DFT results

Task: estimate the r2SCAN+rVV10 result for the reaction O-SiMe2(OMe)* + H2O → O-SiMe2(OH)* + MeOH (co-reactant's ligand exchange; following O-H* + SiMe2(OMe)2 → O-SiMe2(OMe)* + MeOH; the grafted Si is bonded to one O of the surface) on α-cristobalite SiO₂(101) surface with 4.9 single silanol groups/nm² (1.63 nm² cell) (remark: charges from the smooth valence density).
Answer: atoms-in-molecules (Bader) charge on the reacting silicon in the activated complex 3.03 e